Simulation summary

According to PBEsol on HSE06 geometries, Ca incorporated on the Zr sublattice paired with C incorporated on the O sublattice in baddeleyite (ZrO2) (charge -1, spin 1/2, on the O site with 3 Zr at a mean 2.09 Å, about C1 symmetry, nucleus: O with 4 Zr at 2.12 to 2.27 Å, 2.7 Å from the atom with the most spin) has an isotropic hyperfine interaction with the oxygen-17 nucleus of -5.15 MHz, a ¹⁷O anisotropic HFCC A_aniso (A∥ = A_iso + 2A_aniso) of -2.10 MHz, a CQ(¹⁷O) of -0.78 MHz and a spin density integrated over the atom's Voronoi cell of 0.015 electrons.

At the PBEsol on HSE06 geometries level, vanadium incorporated on the Hf sublattice in m-HfO2 (charge -2, spin 3/2, about C1 symmetry, nucleus: O with 3 Hf at 2.09 to 2.19 Å and 1 V at 2.20 Å, 2.2 Å from the atom with the most spin) shows an isotropic hyperfine interaction with the oxygen-17 nucleus of 2.03 MHz, a ¹⁷O anisotropic HFCC A_aniso (A∥ = A_iso + 2A_aniso) of 0.49 MHz, a CQ(¹⁷O) of -1.01 MHz and a spin density integrated over the atom's Voronoi cell of 0.035 electrons.